DFT results

Task: estimate the PET-MAD, by heating in classical dynamics result for hexagonal RbBaBiF6 [P-6, no. 174] (temperature: 1200).
Answer: first structural phase transition temperature (change in average-structure symmetry, MD with a universal MLIP) 788 K